r2SCAN gives the (0 0 1) surface of InMoZr<sub>2</sub> [P4/mmm] an adsorption energy of O by r2SCAN of -2.79 eV.
r2SCAN gives Ba<sub>4</sub>Co<sub>3</sub>O<sub>10</sub> [Cmce] (remark: the magnetic order is undecided) a magnetic moment of 0.00 μB/atom.
r²SCAN+rVV10 gives LiSn<sub>3</sub> [I4/mmm] a volume of 24.2 Å³/atom.
r2SCAN gives the (2 1 1) surface of BNi<sub>2</sub> [I4/mcm] (remark: on (211), next to Ni) a barrier to splitting adsorbed H2S in r2SCAN of 0.11 eV and a transition-state energy for splitting H2S in r2SCAN of -0.808 eV.
r2SCAN gives the (110) surface of Pd5TlP [P4/mmm] (slab: large) an adsorption energy of S by r2SCAN of -1.876 eV.
r2SCAN predicts that NaCl-type DySb has a density of 7.98 g/cm³ and a states at Fermi level of 0.112 per eV per atom.
HSE06 gives AgAl3As2Te2 [P-4m2] a volume of 26.6 Å³/atom.
r2SCAN predicts that the (1 1 -1) surface of Al<sub>12</sub>GaN<sub>24</sub>Sc<sub>11</sub> [Pm] has a surface energy of 1.85 J/m2.
r2SCAN gives Mn<sub>5</sub>Pd [Cmmm] a magnetic moment of 0.00 μB/atom.
HSE06 gives Ba2TiO4 [P21/c] a calculated least direct gap of 5.87 eV and a calculated band gap with spin-orbit coupling of 5.73 eV.
r2SCAN predicts that the H<sub>i</sub> defect in C<sub>7</sub>V<sub>8</sub> [P4<sub>3</sub>32] has a binding energy of one added H atom of 0.04 eV, a volume that one added H atom takes up of 0.1 Å³ and a change of the cell's net moment with one H atom added of 0.00 μB.
PBEsol gives InNi<sub>6</sub>Te<sub>2</sub> [I4mm] a formation energy of -0.15 eV/atom.